Simulation summary

- ScCoC₂ [Amm2]: PBEsol+DMFT calculated band gap 0.00 eV
- ordered ZnSe₀.₅S₀.₅ [P3m1], superlattice with a 2 + 2 repeat: DFT (PBEsol) calculated band gap 1.39 eV
- Ba₂AgIrS₄ [Amm2], superlattice with a 2 + 2 repeat: HSE06 hybrid DFT calculated band gap 0.00 eV
- half-Heusler TmPtSb: HSE06 hybrid DFT (remark: doubtful: the run may have ended in a false, metastable or unconverged electronic or spin state) calculated band gap 0.00 eV
- MoPdNi2Ge2 [P4mm]: r2SCAN meta-GGA calculated band gap 0.00 eV
- laitakarite (Bi₄Se₂S): HISS+SOC calculated band gap 0.00 eV
- WO3 [P63]: DD-r2SCANH calculated band gap 3.92 eV; vs measured: WO3 (P21/c): band gap 2.7 eV (n-type)
- In3Ga3As2Sb4 [C222], 2 + 2 superlattice: HSE12 calculated band gap 0.00 eV
- ordered Hf₀.₅Zr₀.₅TiIr [Pmma], superlattice with a 2 + 2 repeat: DFT (PBEsol) calculated band gap 0.00 eV
- Pt₁₀SnPb [Pmma], superlattice with a 2 + 2 repeat: HSE06 hybrid DFT calculated band gap 0.00 eV
- IrGe [P6₃/mmc]: r2SCAN meta-GGA calculated band gap 0.00 eV; vs measured: IrGe (B13, MnP type, Pnma): band gap 0 eV (a metal, no gap)
- ordered Cd₀.₅Hg₀.₅Se [R3̄m]: vdW-DF-cx calculated band gap 0.00 eV